First-principles data

## monoclinic Cu2HgSnTe3Se (Cm, monoclinic)
r²SCAN results
density: 6.54 g/cm³
energy above competing phases: 16 meV/atom
cohesive energy: 2.82 eV/atom
states at Fermi level: 0.03 per eV per atom